First-principles data

When the Al-Sc-Ru compound AlSc3Ru2 [P4/mmm] is calculated with hybrid DFT (HSE06) (remark: doubtful: it includes the strain energy of another functional's geometry), the formation energy per atom is -0.75 eV atom⁻¹. When Ca2BiSbO6 [C2/m] (on the lattice of Ca2InSbO6) is calculated with hybrid DFT (HSE06), the calculated minimum direct energy gap is 4.404 eV.